Simulation summary

| Crystal | System | Method | Remark | Activation barrier [eV] |
|---|---|---|---|---|
| non-crystalline SiO2 with 4.1 surface OH groups per square nanometer | reaction C5H13O3Si* + H* → C5H14O3Si at a full inhibitor layer of trimethoxy(propyl)silane (bound by Si(nPr)(OMe)3 + H* → SiC5H13O2* + CH4O; 2.8 per nm²), cell footprint 1.45 nm² | HSE06-D3(BJ)//r²SCAN+rVV10 | r2SCAN+rVV10 missed its lab check on layers' densities and losses; a higher saddle may lie on the way; one patch of a glass that a learned potential made; the slab has a lower form | 3.63 |